compound; system; functional; remark; (+1/0) charge transition level above the VBM of 4H-SiC [eV]
Si dangling bond (backed by three C) with N in place of the Si near the interface of SiO2 on the polar faces of 4H-SiC (model 2); 0.8 Å into the 4H-SiC from interface 1, the Si face, (0001), of 4H-SiC against SiO2; hybrid DFT (HSE06); "one site in one model; this method missed its lab check"; 0.80